{"formula": "amorphous InGaZnO4 (cooled at 270 K/ps)", "case": "O atom (bonded to 2 Ga and 1 Zn at 1.83 to 2.03 Å), defect-free, quenched sample 8", "xc": "HSE06 on r²SCAN geometries", "remark": "such values missed their lab check; a learned potential made the glass", "¹⁷O quadrupolar coupling constant C_Q [MHz]": 4.34}